Calculated properties

PbY₂Te₄ (001) (space group C2/m, monoclinic), 20.4 Å slab / GGA-PBEsol / ionisation energy: 5.40 eV
barium nitride hydride (112̄0) (space group P3̄m1, trigonal), 5.8 Å slab / SCAN / ionisation energy: 1.89 eV